Calculated properties

When the point defect Ag_{Ni} in Zn3Ni2Sr in No. 191 (substituted fraction x = 1/12) is calculated with DFT-PBEsol, the substitution energy is 0.2 eV.